## bulk α (corundum, R-3c) Ga2O3
LDA on r²SCAN+rVV10 geometries results
remark: not checked against measurements
relative energy referenced to the β (C2/m) bulk phase: -6.1 meV per cation